Relaxed structures from a DFT study of C on P's site at the In core of the 90° Shockley partial in InP (F-43m)

They can include metastable forms and reference structures, such as a clean host or a free molecule. Learned potentials proposed many of the starting structures, and made any amorphous part.

The defect in the dipole's cell (CIn288P287, net moment 1 μB), relaxed in r2SCAN:
576
Lattice="20.4103 -20.5032 0.021 22.9027 20.5032 -0.0398 0 0 16.707" pbc="T T T"
P 11.419 -10.669 0.022
P 21.138 -7.267 0.004
P 28.303 -7.266 0.003
In 8.95 -6.362 0.011
In 23.549 -6.406 0.003
In 30.702 -6.433 0.023
P 30.782 -3.865 0.01
P 37.697 -3.929 -0.002
P 8.851 -3.803 0.003
P 23.693 -3.842 -0.001
In 18.927 -2.987 -0.002
In 26.099 -2.962 -0.009
P 3.579 -0.431 0.029
In 8.168 0.464 0.048
P 36.886 2.937 -0.009
P 22.061 2.986 -0.01
In 17.357 3.901 -0.005
In 24.479 3.863 -0.013
P 17.436 6.444 0.006
P 24.596 6.419 -0.006
P 31.884 6.359 0.038
In 34.31 7.25 -0.007
In 19.827 7.281 -0.004
In 27.017 7.265 -0.001
P 12.648 9.798 -0.011
P 19.842 9.833 0.003
P 27.054 9.827 -0.007
In 15.042 10.628 0.034
In 22.237 10.695 -0.01
In 29.473 10.685 0.005
P 29.442 13.249 -0.017
P 22.189 13.253 -0.017
In 17.394 14.026 -0.004
In 24.594 14.109 -0.024
In 19.644 17.494 -0.034
In 31.867 3.779 0.113
P 15.008 13.178 0.088
In 14.532 0.597 0.2
In 33.186 -3.088 0.288
P 33.935 -0.615 0.901
In 12.046 0.607 1.471
P 36.009 -0.627 1.741
P 12.754 -3.72 1.931
In 12.673 -6.3 2.03
P 30.047 -0.498 2.007
In 25.377 0.444 1.992
In 40.866 0.45 2.028
P 11.416 3.045 2.024
In 6.763 3.898 2.006
In 9.065 7.291 2.032
In 23.234 17.515 2.044
P 22.864 20.063 2.025
P 17.648 -17.505 2.081
In 20.067 -16.651 2.079
P 19.927 -14.098 2.087
P 27.087 -14.06 2.064
In 15.038 -13.268 2.097
In 22.337 -13.25 2.083
P 15.04 -10.687 2.093
P 22.293 -10.691 2.086
P 29.448 -10.671 2.08
In 31.858 -9.895 2.091
In 10.215 -9.762 2.113
In 17.469 -9.827 2.095
In 24.697 -9.841 2.08
P 31.846 -7.356 2.095
P 17.517 -7.258 2.1
P 24.724 -7.28 2.085
P 10.23 -7.174 2.099
In 19.946 -6.408 2.094
In 27.12 -6.425 2.086
P 27.225 -3.864 2.078
P 5.227 -3.814 2.102
P 20.095 -3.845 2.099
In 36.518 -3.14 2.101
In 22.521 -2.974 2.083
In 29.621 -3.041 2.094
In 7.65 -2.91 2.134
In 15.279 -2.926 2.06
P 15.895 -0.438 2.118
P 22.934 -0.43 2.059
In 4.783 0.438 2.124
In 18.268 0.427 2.109
P 4.4 2.98 2.064
P 18.492 2.984 2.082
P 25.701 2.991 2.063
In 35.552 3.72 2.08
In 28.157 3.823 2.073
In 13.777 3.948 2.052
In 20.887 3.853 2.083
P 35.512 6.318 2.068
P 21.001 6.41 2.086
P 28.241 6.391 2.081
P 13.838 6.481 2.085
In 30.676 7.239 2.13
In 16.242 7.266 2.096
In 23.401 7.279 2.084
P 16.246 9.811 2.117
P 23.437 9.839 2.081
P 30.706 9.821 2.094
In 18.637 10.663 2.094
In 25.847 10.698 2.081
P 18.59 13.217 2.094
P 25.814 13.26 2.07
In 20.976 14.088 2.074
In 28.23 14.129 2.075
P 20.846 16.645 2.055
In 34.227 -6.538 2.223
P 7.233 -0.373 2.244
P 33.037 2.884 2.25
P 34.169 -3.999 2.41
In 32.352 0.416 2.65
P 12.313 -0.42 3.851
P 39.578 -0.434 4.048
In 28.823 0.426 4.039
In 37.096 0.428 3.989
In 11.639 -2.884 4.089
P 26.436 -0.44 4.132
In 1.139 0.435 4.144
P 14.913 2.976 4.125
P 36.866 2.972 4.146
P 7.863 3.118 4.145
In 39.312 3.838 4.127
In 10.253 3.949 4.121
P 10.255 6.49 4.123
P 24.442 16.649 4.139
In 19.645 17.528 4.131
P 21.241 -17.518 4.178
In 23.642 -16.66 4.183
P 16.287 -14.105 4.178
P 23.514 -14.108 4.179
In 18.713 -13.252 4.177
In 25.911 -13.259 4.176
P 11.421 -10.678 4.193
P 18.684 -10.691 4.177
P 25.859 -10.706 4.177
In 28.252 -9.871 4.174
In 13.836 -9.769 4.172
In 21.101 -9.839 4.177
P 21.142 -7.278 4.176
P 28.248 -7.328 4.177
P 13.86 -7.184 4.152
In 30.66 -6.592 4.189
In 16.312 -6.365 4.184
In 23.551 -6.419 4.175
In 9.03 -6.235 4.192
P 30.642 -4.068 4.167
P 23.685 -3.857 4.169
P 37.71 -3.901 4.202
P 16.427 -3.8 4.193
P 9.064 -3.629 4.195
In 3.943 -2.989 4.181
In 18.896 -2.966 4.181
In 26.088 -2.989 4.164
P 3.539 -0.448 4.163
P 19.348 -0.433 4.24
In 14.706 0.405 4.197
In 21.78 0.435 4.18
P 29.353 2.946 4.183
P 22.074 2.987 4.168
In 17.301 3.832 4.166
In 24.494 3.855 4.156
P 17.404 6.391 4.183
P 24.612 6.418 4.165
P 31.88 6.351 4.242
In 19.799 7.249 4.174
In 34.312 7.237 4.162
In 12.651 7.293 4.173
In 27.032 7.279 4.166
P 12.642 9.833 4.177
P 19.828 9.805 4.178
P 27.08 9.848 4.164
In 15.05 10.616 4.213
In 22.223 10.676 4.171
In 29.501 10.732 4.173
P 22.177 13.234 4.163
P 29.51 13.314 4.157
In 17.397 14.045 4.188
In 24.578 14.094 4.156
In 31.85 3.771 4.332
P 15.029 13.156 4.265
In 8.355 0.604 4.368
In 32.928 -3.124 4.489
P 32.251 -0.634 5.128
In 10.836 0.595 5.642
P 30.172 -0.632 5.95
P 36.128 -0.501 6.133
In 40.827 0.434 6.144
In 29.582 -3.127 6.241
In 25.346 0.458 6.25
P 11.421 3.04 6.179
In 13.809 3.861 6.228
In 28.123 3.853 6.245
P 13.831 6.417 6.243
In 9.068 7.278 6.229
P 25.804 13.241 6.242
In 20.974 14.094 6.248
In 28.218 14.106 6.238
P 20.839 16.653 6.224
In 23.228 17.524 6.225
P 22.856 20.074 6.189
P 17.621 -17.516 6.263
In 20.047 -16.663 6.276
P 19.915 -14.106 6.272
P 27.088 -14.071 6.282
In 22.328 -13.259 6.276
In 15.08 -13.223 6.266
P 15.056 -10.655 6.256
P 22.284 -10.699 6.271
P 29.45 -10.677 6.264
In 24.689 -9.852 6.274
In 31.853 -9.875 6.291
In 10.217 -9.765 6.28
In 17.485 -9.817 6.263
P 17.53 -7.256 6.257
P 24.711 -7.292 6.269
P 31.846 -7.334 6.301
P 10.229 -7.176 6.279
In 27.108 -6.453 6.269
In 19.955 -6.407 6.263
In 12.67 -6.3 6.264
P 20.101 -3.85 6.258
P 27.189 -3.897 6.264
P 5.206 -3.844 6.26
P 12.738 -3.715 6.27
In 22.526 -2.982 6.259
In 36.51 -3.049 6.275
In 7.615 -2.914 6.263
In 15.242 -2.911 6.303
P 6.99 -0.429 6.297
P 22.937 -0.44 6.269
In 4.624 0.429 6.285
In 18.103 0.433 6.314
P 4.391 2.983 6.26
P 18.466 2.978 6.264
P 25.681 3.002 6.255
In 20.875 3.837 6.254
In 35.646 3.843 6.275
In 6.767 3.883 6.297
P 20.994 6.398 6.26
P 28.231 6.413 6.262
P 35.562 6.404 6.251
In 16.224 7.246 6.273
In 23.398 7.265 6.252
In 30.663 7.265 6.306
P 16.241 9.796 6.299
P 23.433 9.825 6.256
P 30.701 9.839 6.269
In 18.634 10.647 6.266
In 25.844 10.681 6.251
P 18.596 13.2 6.266
In 34.238 -6.529 6.368
P 15.64 -0.373 6.426
P 33.223 2.941 6.429
P 34.193 -3.984 6.485
In 33.847 0.464 6.82
P 10.552 -0.441 8.008
In 29.123 0.435 8.193
In 37.365 0.403 8.168
P 13.892 -7.226 8.331
P 16.478 -3.841 8.349
In 26.098 -2.962 8.345
In 11.268 -2.898 8.26
P 39.752 -0.454 8.277
P 26.635 -0.433 8.262
In 21.743 0.436 8.338
P 36.885 2.936 8.344
P 22.058 2.985 8.347
P 29.389 2.976 8.311
In 10.276 3.894 8.278
In 24.477 3.862 8.342
In 39.302 3.852 8.322
P 10.247 6.445 8.31
P 24.594 6.417 8.348
In 12.644 7.25 8.328
In 34.31 7.25 8.344
P 12.647 9.793 8.341
P 27.053 9.825 8.347
In 22.235 10.692 8.344
P 22.185 13.25 8.338
P 29.441 13.247 8.336
In 17.393 14.025 8.35
In 24.59 14.104 8.331
P 24.46 16.66 8.313
In 19.643 17.493 8.32
P 21.261 -17.516 8.366
In 23.675 -16.662 8.396
P 16.287 -14.092 8.36
P 23.526 -14.106 8.365
In 25.925 -13.252 8.388
In 18.71 -13.241 8.361
P 11.419 -10.669 8.372
P 18.678 -10.679 8.357
P 25.883 -10.689 8.363
In 13.845 -9.798 8.352
In 21.096 -9.829 8.358
In 28.275 -9.825 8.351
P 21.138 -7.267 8.357
P 28.302 -7.268 8.357
In 8.949 -6.358 8.369
In 16.334 -6.396 8.352
In 23.548 -6.406 8.355
In 30.702 -6.435 8.379
P 30.782 -3.866 8.364
P 37.697 -3.93 8.352
P 8.848 -3.801 8.372
P 23.693 -3.843 8.351
In 3.969 -2.977 8.356
In 18.924 -2.988 8.354
P 3.535 -0.442 8.406
P 19.331 -0.45 8.362
In 1.113 0.432 8.352
In 8.173 0.437 8.364
P 7.918 2.996 8.393
P 14.97 3.113 8.354
In 17.35 3.9 8.356
P 17.433 6.443 8.361
P 31.884 6.359 8.391
In 19.825 7.279 8.351
In 27.016 7.264 8.353
P 19.84 9.831 8.358
In 15.04 10.626 8.387
In 29.472 10.684 8.36
P 15.007 13.176 8.442
In 31.867 3.78 8.464
In 33.185 -3.088 8.642
In 14.518 0.601 8.556
P 33.935 -0.616 9.254
In 12.002 0.65 9.776
P 36.008 -0.629 10.094
P 12.744 -3.706 10.292
In 25.378 0.444 10.346
P 17.636 -17.507 10.439
In 20.051 -16.65 10.445
P 19.922 -14.096 10.446
In 15.035 -13.268 10.449
P 15.038 -10.688 10.445
P 22.29 -10.69 10.442
P 29.448 -10.68 10.433
In 31.857 -9.904 10.445
In 17.468 -9.827 10.448
In 24.692 -9.831 10.442
P 31.845 -7.363 10.449
P 24.722 -7.273 10.44
In 19.946 -6.409 10.447
In 27.12 -6.424 10.44
In 12.671 -6.29 10.387
P 27.226 -3.864 10.431
In 22.521 -2.973 10.435
In 29.622 -3.041 10.448
In 15.272 -2.933 10.416
P 30.049 -0.498 10.36
P 22.936 -0.431 10.414
In 40.856 0.447 10.391
P 18.484 2.979 10.442
P 25.702 2.991 10.417
P 11.369 3.062 10.399
In 35.55 3.72 10.431
In 20.881 3.849 10.44
In 28.158 3.823 10.426
In 13.735 3.951 10.416
P 35.511 6.317 10.42
P 20.998 6.407 10.441
P 28.241 6.391 10.435
P 13.83 6.481 10.437
In 9.051 7.28 10.397
In 16.235 7.262 10.449
In 23.399 7.278 10.438
P 23.437 9.838 10.435
P 30.707 9.82 10.448
In 18.633 10.66 10.448
In 25.848 10.699 10.433
P 18.587 13.213 10.448
P 25.818 13.262 10.423
In 20.973 14.085 10.429
In 28.234 14.135 10.426
P 20.843 16.641 10.41
In 23.231 17.512 10.4
P 22.851 20.057 10.397
P 27.107 -14.148 10.453
In 22.333 -13.249 10.451
In 10.217 -9.766 10.465
P 17.518 -7.26 10.453
P 10.233 -7.179 10.45
P 5.234 -3.805 10.456
P 20.096 -3.847 10.452
In 36.517 -3.143 10.455
In 7.653 -2.887 10.502
P 15.842 -0.436 10.5
In 4.773 0.445 10.466
In 18.23 0.424 10.478
P 4.48 2.991 10.454
In 30.676 7.238 10.484
P 16.242 9.807 10.471
In 34.225 -6.541 10.577
P 7.246 -0.34 10.599
P 33.036 2.883 10.603
In 6.926 3.775 10.659
P 34.168 -4.002 10.763
In 32.352 0.415 11.003
P 12.158 -0.38 12.207
In 37.091 0.427 12.344
In 11.614 -2.881 12.446
P 39.57 -0.439 12.407
In 28.826 0.427 12.392
P 21.242 -17.52 12.532
In 23.649 -16.675 12.533
P 16.282 -14.106 12.531
P 23.525 -14.115 12.532
In 18.705 -13.251 12.531
In 25.929 -13.259 12.521
P 11.422 -10.681 12.546
P 18.681 -10.69 12.531
P 25.858 -10.705 12.528
In 28.25 -9.872 12.524
In 13.836 -9.769 12.524
In 21.097 -9.836 12.53
P 21.141 -7.276 12.529
P 28.249 -7.329 12.53
P 13.862 -7.183 12.504
In 30.661 -6.594 12.542
In 16.314 -6.369 12.537
In 23.547 -6.411 12.527
In 9.029 -6.255 12.542
P 30.642 -4.069 12.521
P 23.686 -3.853 12.522
P 16.429 -3.805 12.545
P 9.065 -3.651 12.54
In 3.945 -2.987 12.533
In 18.897 -2.97 12.534
In 26.089 -2.988 12.517
P 3.555 -0.449 12.521
P 26.44 -0.44 12.484
In 1.149 0.434 12.502
In 21.775 0.433 12.531
P 29.354 2.946 12.537
P 14.889 2.981 12.48
P 22.075 2.984 12.521
P 36.857 2.971 12.501
C 7.939 3.138 12.509
In 17.288 3.828 12.521
In 39.3 3.838 12.481
In 10.015 3.885 12.456
In 24.494 3.854 12.509
P 10.233 6.441 12.473
P 17.398 6.387 12.536
P 24.611 6.417 12.519
In 19.795 7.245 12.528
In 34.312 7.235 12.516
In 12.623 7.262 12.523
In 27.031 7.279 12.519
P 12.631 9.809 12.53
P 19.827 9.803 12.531
P 27.079 9.849 12.517
In 22.222 10.675 12.524
In 29.5 10.73 12.527
P 22.178 13.233 12.516
P 29.507 13.312 12.509
In 17.392 14.039 12.542
In 24.58 14.094 12.509
P 24.445 16.648 12.493
In 19.641 17.524 12.485
P 37.706 -3.906 12.557
P 19.341 -0.436 12.59
In 14.612 0.42 12.557
P 31.88 6.35 12.595
In 15.038 10.604 12.566
P 15.024 13.147 12.618
In 8.162 0.958 12.656
In 31.85 3.771 12.685
In 32.928 -3.125 12.842
P 32.252 -0.635 13.481
In 10.9 0.664 14.137
P 30.172 -0.632 14.303
In 6.923 3.807 14.349
P 36.125 -0.502 14.489
In 40.828 0.433 14.497
P 11.369 3.125 14.509
P 22.859 20.072 14.541
P 17.614 -17.517 14.613
In 20.036 -16.663 14.618
P 19.912 -14.106 14.621
P 27.107 -14.128 14.598
In 22.326 -13.258 14.613
In 15.077 -13.224 14.621
P 15.055 -10.657 14.609
P 22.282 -10.697 14.621
P 29.451 -10.676 14.615
In 31.853 -9.878 14.642
In 10.219 -9.77 14.634
In 17.484 -9.818 14.617
In 24.683 -9.84 14.615
P 17.531 -7.258 14.611
P 24.708 -7.283 14.619
P 10.232 -7.183 14.631
In 27.108 -6.452 14.62
In 19.956 -6.408 14.617
In 12.671 -6.302 14.614
P 20.104 -3.852 14.611
P 27.189 -3.897 14.617
P 5.226 -3.822 14.611
P 12.738 -3.713 14.614
In 29.582 -3.127 14.594
In 22.527 -2.982 14.613
In 36.509 -3.05 14.628
In 7.643 -2.899 14.589
P 7.096 -0.379 14.604
P 22.943 -0.441 14.616
In 4.677 0.451 14.615
In 25.35 0.458 14.6
P 4.48 3.002 14.573
P 18.466 2.975 14.611
P 25.683 3.003 14.608
In 20.876 3.837 14.604
In 35.643 3.843 14.631
In 13.79 3.875 14.577
In 28.124 3.853 14.598
P 13.825 6.426 14.598
P 20.995 6.399 14.613
P 28.231 6.413 14.615
P 35.56 6.404 14.606
In 16.222 7.248 14.626
In 9.059 7.281 14.562
In 23.399 7.267 14.605
P 23.436 9.829 14.609
P 30.702 9.838 14.622
In 18.633 10.647 14.619
In 25.848 10.689 14.605
P 18.596 13.199 14.619
P 25.814 13.251 14.595
In 20.975 14.094 14.6
In 28.229 14.121 14.593
P 20.84 16.653 14.577
In 23.229 17.523 14.577
P 31.846 -7.336 14.654
In 34.237 -6.53 14.721
In 15.245 -2.913 14.653
In 18.087 0.431 14.656
In 30.663 7.264 14.659
P 16.239 9.796 14.652
P 34.193 -3.985 14.839
P 15.614 -0.371 14.758
P 33.221 2.94 14.784
In 33.845 0.464 15.175
P 10.536 -0.452 16.421
In 29.123 0.435 16.546
In 37.365 0.404 16.521
In 11.277 -2.922 16.613
P 39.752 -0.454 16.629
P 26.635 -0.432 16.615
P 7.912 3.013 16.613
P 21.265 -17.516 16.693
In 23.678 -16.663 16.674
P 16.287 -14.092 16.713
P 23.527 -14.106 16.7
In 18.711 -13.241 16.712
In 25.923 -13.243 16.668
P 18.679 -10.679 16.711
P 25.883 -10.682 16.694
In 13.846 -9.801 16.705
In 21.096 -9.829 16.709
In 28.276 -9.822 16.699
P 13.894 -7.23 16.68
In 16.336 -6.397 16.704
P 16.48 -3.841 16.699
In 3.977 -2.972 16.707
P 19.342 -0.45 16.693
In 1.142 0.433 16.688
In 21.751 0.437 16.681
P 29.389 2.976 16.665
P 14.977 3.11 16.685
In 10.272 3.912 16.656
In 39.303 3.852 16.676
P 10.247 6.459 16.656
In 12.647 7.256 16.687
P 24.467 16.666 16.664
